Calculated properties

Compound	Symmetry	System	Theory	Remark	Result
quartz (SiO2)	P3_221	As–Ge complex (As_Si–Ge_Si), charge 0, spin 1/2, about C1 symmetry, nucleus: O with 1 Si at 1.62 Å and 1 As at 1.74 Å, 1.74 Å from the atom with the most spin	DD-PBE0 on HSE06 geometries	this charge is never the stable one	isotropic hyperfine interaction with the oxygen-17 nucleus -47.3 MHz; ¹⁷O axial hyperfine parameter b with A∥ = a + 2b -4.31 MHz; CQ(¹⁷O) -8.16 MHz; net spin within the atom's Voronoi cell 0.023 electrons
otherwise H-passivated Si(001)-2×1 surface with non-rebonded SB steps	-	reaction SiH2Cl2(g) → SiH2Cl* + Cl* (dissociative adsorption) at two neighbouring atoms of a step's edge (bare Si and bare Si), periodic surface cell, 4.73 nm²	r²SCAN+rVV10	not checked against measurements	binding energy before reaction (negative if bound) -0.35 eV; reaction energy ΔE, separated reactants → product -2.29 eV
NH2/NH3-terminated AlN(0001), with NH2 on 3/4 and NH3 on 1/4 of the topmost Al atoms	-	reaction N-H* + Mo(NtBu)2(NMe2)2 → N-Mo(NtBu)2(NMe2)* + HNMe2 (Mo(NtBu)2(NMe2)2 = bis(tert-butylimido)bis(dimethylamido)molybdenum), 1.00 nm² surface unit cell, gas-phase pressure of 10 Pa	transition-state theory on r²SCAN+rVV10	this method missed its lab check on sticking probabilities; a lower path may exist; crowded by its periodic images; the polar slab has an unscreened field	log10 of net reaction events per site per second at 150 °C, disregarding competing reactions -9.7; log10 of net reaction events per site per second at 250 °C, disregarding competing reactions -8.9; log10 of net reaction events per site per second at 350 °C, disregarding competing reactions -8.4; log10 of net reaction events per site per second at 450 °C, disregarding competing reactions -8.0
7-cation-layer free-standing (0001) slab of hexagonal wurtzite GaN (P63mc)	-	unpassivated	PBEsol on r²SCAN+rVV10 geometries	not checked against measurements; unsure, as the film's gap is nearly or fully closed in r2SCAN+rVV10; includes the effect of the field from its faces' net charge	surface excess energy per unit area relative to the parent crystal, averaged over both sides 3.110 J m-2; energy relative to bulk wurtzite (P63mc) 487.1 meV per cation
CH3CCH adspecies on the Si termination of NiSi2(111)	-	-	detailed balance with unit sticking on r²SCAN+rVV10//rev-vdW-DF2	the same calculation in rev-vdW-DF2 missed its lab check on binding energies	lg(k_des/s⁻¹) at T = 200 °C -2.9; lg(k_des/s⁻¹) at T = 300 °C 0.7; lg(k_des/s⁻¹) at T = 400 °C 3.2
gas-phase reaction InMe2(nPr) → InHMe2 + propene	-	-	transition-state theory on ωB97M-V//PBE0-D3(BJ)	not checked against measurements	log10 of the high-pressure-limit rate constant in s⁻¹ at 200 °C -3.6; log10 of the high-pressure-limit rate constant in s⁻¹ at 300 °C -0.7; log10 of the high-pressure-limit rate constant in s⁻¹ at 400 °C 1.3
H interstitial defect in a low-density amorphous InGaZnO4 network (5.53 g cm⁻³)	-	structure 8, 168 atoms per cell, EF = EC, μ = ½E(H2)	r2SCAN meta-GGA	a learned potential made the glass; not checked against measurements; includes a lasting rearrangement of the glass	formation energy of the charge -1 defect at its most stable site as an OH group with two electrons trapped alongside -0.06 eV
hydroxylated monoclinic HfO2(-111), with 2.3 terminal OH and 2.3 bridging OH per nm²	-	C atom (in C5H9O2; bonded to 2 O and C) of reacted tBuCOOH (split into C5H9O2 (on Hf) and H (on O)), coverage 0.76 per nm²	HSE06 ΔSCF on r²SCAN+rVV10 geometries	its lab check passed, but had no case like this; other products may be lower; less sure, as electrons probably drifted into a level that the hole pulls down	C 1s XPS peak position on a binding-energy scale zeroed at the adsorbate-free surface's vacuum level and calibrated with one measured line 293.85 eV
InP (F-43m) with S on 6.25% of the P sites (1.2×10²¹ cm⁻³)	-	periodic array of neutral dopants, at the undoped r2SCAN+rVV10 lattice, no spin-orbit coupling	r2SCAN meta-GGA	not checked against measurements; the sampled k-points may miss some valleys	EF relative to the CB edge 1.033 eV
the reaction Ir(cyclo[CCH2CH2CHCHCH2CH2CH])(Cp)* → Ir(Cp)* + cyclo[CCH2CH2CHCHCH2CH2CH]* on Ir(111)	-	-	optB88-vdW//rev-vdW-DF2	this method puts whole depositions too far uphill	ΔE_rxn (species adsorbed separately) 0.16 eV
interstitial N at the (112)[1-10] symmetric tilt grain boundary in C11b MoSi2	-	2.44 solute atoms/nm²	LAK + Landauer transport	the same calculation in r2SCAN missed its lab check on pure metals' clean boundaries; may not be converged; sensitive to the cell, as the crystal has few channels	solute contribution to the specific grain boundary resistance 13.7 fΩ m²; specific resistance 30.1 fΩ m²; mean electron reflection probability 77.8 %; Landauer–Büttiker conductance per unit area 0.02587 ×10¹⁵ S/m²
dissociative ionization of gas-phase SeO3 by electron impact to give SeO2⁺ + O + 2e⁻	-	-	B2GP-PLYP-D3(BJ)//ωB97X-D3(BJ)	not checked against measurements	thermochemical onset at 0 K 13.75 eV
InP	-	Ir-for-In substitution, total magnetization (μB): 2 for q = 0, 3 for q = -1	HSE06 hybrid DFT	the spin is unsure; such values missed their lab check	energy released on relaxing charge state 0 from the equilibrium geometry of charge state -1 to its own 0.17 eV; electron–phonon coupling strength (Huang–Rhys factor) in charge state 0, from the geometry of charge state -1 11; effective harmonic phonon energy of the q = 0 potential energy curve in the 0/-1 configuration coordinate diagram 14 meV; energy released on relaxing charge state -1 from the equilibrium geometry of charge state 0 to its own 0.17 eV; electron–phonon coupling strength (Huang–Rhys factor) in charge state -1, from the geometry of charge state 0 11; effective harmonic phonon energy of the q = -1 potential energy curve in the 0/-1 configuration coordinate diagram 14 meV
beta-Si3N4	P63/m	Pt on Si's site, charge -4, Pt relaxed off the site, no free-carrier scattering, 1e20 defects/cm³, averaged over directions	HSE06 (partly with r²SCAN force constants) + T-matrix and Boltzmann transport	the same calculation in r2SCAN missed its lab check on dopants that give free carriers; the defect's scattering is probably a little low; this method makes the pure crystal's conductivity far too high	κ_lat at 300 K with the defect modeled as a pure force-constant perturbation 79.2 W/m-K
interstitial C at the coincidence interface of C54 TiSi2(001) with two sheets of graphene	-	one solute atom per 0.59 nm², matched at 1:4 surface cells, rotated by 0.1°, graphene strained by -2.8% and -3.4%, with a the shortest axis and c the longest	rev-vdW-DF2	the same calculation in r2SCAN missed its lab check; an idealized interface, with no sites tried inside the graphene	Rice-Wang cohesion enhancement per segregant atom on the graphene fracture face (negative values indicate embrittlement) 5.79 eV
single Cu adatom on a coherently strained Ru bilayer on a substrate of Rh(111)	-	-	r²SCAN+rVV10	not checked against measurements; the slab's magnetism may be an artefact; the added element's arrangement is assumed	hopping diffusion barrier E_hop along the lowest-barrier direction 0.114 eV
isolated neutral Li–Na atom pair	-	lowest state found, classical two-body scattering using the repulsive portion of V(R), COM collision energy	scalar-relativistic r²SCAN	not checked against measurements	MTCS at 100 eV 1.23 Å²; MTCS at 300 eV 0.535 Å²; MTCS at 1000 eV 0.167 Å²; MTCS at 3000 eV 0.0506 Å²
ZrN	Fm-3m	Sn-for-Zr substitution	r2SCAN meta-GGA	not checked against measurements	solution energy of Sn relative to bulk Sn and bulk Zr 6.35 eV
the reaction Al(C2H5)2F* → Al(C2H5)F* + C2H5* on Al-terminated Al3Ta(110)	-	-	harmonic transition-state theory on r²SCAN+rVV10//rev-vdW-DF2	the same calculation in rev-vdW-DF2 missed its lab check on barriers	log10(kf/s⁻¹) at 200 °C 10.1; log10(kf/s⁻¹) at 300 °C 10.8; log10(kf/s⁻¹) at 400 °C 11.4; lg(k_rev/s⁻¹) at 300 °C, site-normalised, unit coverages 13.1; base-10 logarithm of the reactive sticking coefficient at 300 °C 0.0
amorphous In-Ga-Zn oxide (In:Ga:Zn = 2:3:1)	-	H atom (neighbours Ga at 1.63 Å (which has 4 O), Ga at 2.00 Å (5 O); nearest O at 2.41 and 2.53 Å) at an O vacancy holding one H (charge 0; as H on metal; the missing O was bonded to 2 In and 2 Ga; nearest metals In at 1.7 Å, Zn at 1.8 Å, Ga at 2.2 Å, Ga at 3.2 Å and Ga at 3.6 Å)	r2SCAN meta-GGA	not checked against measurements; a learned potential made the glass; it may ionize in a larger cell; this form is never the stable one in HSE06	¹H isotropic hyperfine parameter a 31.4 MHz; ¹H A-tensor principal value (smallest by absolute value) 30.4 MHz; ¹H HFCC (intermediate-magnitude principal component) 30.8 MHz; largest-magnitude principal value of the ¹H hyperfine tensor 33.1 MHz
gas-phase reaction As(NEt2)3 → As(NEt2)2 + NEt2	-	-	PBE0-D3(BJ)	-	length of the As-N bond to the dissociating ligand before dissociation 1.868 angstrom; total Mayer-Wiberg bond order to the leaving ligand 0.84; relaxed force constant of the dissociating bond 277 N/m; net charge on the dissociating ligand in the undissociated reactant from Bader analysis -0.48 e; De to unrelaxed fragments 276 kJ/mol
splitting of a C6 chain into CCCC and C2 (all adsorbed) on the (0001) face of ruthenium	-	chain-C6: a chain of bare carbon atoms	r²SCAN+rVV10//rev-vdW-DF2	not checked against measurements	ΔE_rxn (species adsorbed separately) -0.05 eV
HfO2 in the tetragonal P42/nmc phase with 9.38% titanium substitution on the cation sublattice	-	cell and ions relaxed to zero stress, single Hf29Ti3O64 SQS cell	r²SCAN+rVV10	this method missed its lab check; the tetragonal cell is distorted, and is tetragonal only on average; the cell is held, and may deform if free; linear only in small fields	average low-frequency dielectric constant at constant strain 47.2; lowest eigenvalue of the clamped static dielectric tensor 18.2; intermediate principal value of the clamped static dielectric tensor 53.2; largest principal static εr at constant strain 70.3
Al	Fm-3m	Ti-S complex (substitutional Ti and off-center substitutional S on two Al sites), supercell of 108 sites, pair distance 4.29 Å, ideal sites 3.99 Å apart, no shared host neighbours, S with 3 neighbouring Al	r2SCAN meta-GGA	-	change in relaxation volume upon pair formation -0.8 Å^3; largest displacement among the host lattice atoms 0.15 angstrom; net Bader charge of titanium 0.92 e; minimum Ti-Al distance 2.78 angstrom; offset Δr(Ti) from the lattice site 0.03 angstrom; net Bader charge of sulfur -1.79 e